{"formula": "SrBiCoSbO6", "sg": "R3, No. 146", "xc": "r²SCAN+U", "formation energy from the elements [eV per atom]": -1.91}
{"formula": "Ba5CuC2O2", "sg": "C2/m, No. 12", "xc": "r2SCAN meta-GGA", "formation energy from the elements [eV per atom]": -1.10}